Computed values

crystal, space group, case, method, remark, work function Φ [eV]
Ta3IrRh2(101) slab, P4/mmm, t_film = 11.0 Å, DFT-PBEsol, -, 4.42
Ca2Pd6As3, P-62m, "(10-10) surface, 6.3 Å film", DFT-r2SCAN, -, 3.79
Ba2AuCu(010) slab, Amm2, t_film = 9.1 Å, BLYP, -, 1.11
Ti2Nb3N5(001) slab, C2/m, t_film = 9.7 Å, DFT-PBEsol, -, 3.30
CaCo2Si2, -, "slab cut parallel to the (100) plane, thickness ~10 Å, Zn replacing the outermost Co atoms", HISS, -, 4.43
Co2Pd3Ni4, C2/m, "(001) surface, 5.5 Å film", DFT-r2SCAN, -, 4.72
ZrSn2Se6, -, "Sb substitutional on Se in a sheet, sublattice concentration 1/24", DFT-HSE06, doubtful, 5.41
BaSr2RhO5(010) slab, Immm, t_film = 8.9 Å, DFT-PBEsol, -, 3.97